- monoclinic TmBiCl6 (C2): r²SCAN+rVV10 density of states effective mass of holes 6.8 m_e, effective density of states at the valence band edge at 300 K 4.5e+20 cm^-3, E(VB) − E(VB−1) 0.41 eV
- orthorhombic CsN2H5S2O6 (P2_12_12_1): r²SCAN+rVV10 density of states effective mass of holes 7.6 m_e, effective density of states at the valence band edge at 300 K 5.2e+20 cm^-3, E(VB) − E(VB−1) 0.00 eV